Calculated properties

* tetragonal (P42/nmc) HfO2 with Sr on 3.12% of the cation sites and compensating vacancies on 1.56% of the O sites, clamped to the polar phase's (001) plane at -2% biaxial strain, in its own lowest orientation, one quasi-random Hf31SrO63 cell: r2SCAN+rVV10 (remark: the tetragonal cell is distorted, and is tetragonal only on average) average Z*_Born(Sr) 2.61 e, average Z*_Born(Hf) 5.21 e, average Z*_Born(O) -2.60 e
* ZrO2:Sr (Pca2₁, 3.12% cation-site substitution, 1.56% of O sites vacant for charge balance), (001) film, -1% biaxial strain, one Zr31SrO63 SQS: r2SCAN+rVV10 average Z*_Born(Sr) 2.66 e, average Z*_Born(Zr) 5.35 e, average Z*_Born(O) -2.67 e